Task: estimate the HSE06 hybrid DFT result for LiSr4Ta2NbO12 (I4/mmm) (remark: doubtful: the cell and its end members may not have kept one structure).
Answer: enthalpy of mixing ΔH_mix from the Im-3m end members LiSr4Ta3O12 and LiSr4Nb3O12 -0.265 meV/atom